First-principles data

- a-InGaZnO4 obtained at a quenching rate of 270 K ps⁻¹, In atom (bonded to 5 O; 3.81 Å from the defect) at interstitial H (charge +1; as a hydroxyl; nearest metals Zn at 2.4 Å, Zn at 2.6 Å, In at 2.7 Å, Ga at 3.0 Å and In at 3.0 Å): HSE06 on r2SCAN geometries (remark: such values missed their lab check, which had only other elements; a learned potential made the glass; includes a lasting rearrangement of the glass) C_Q (e²qQ/h) of ¹¹⁵In 346 MHz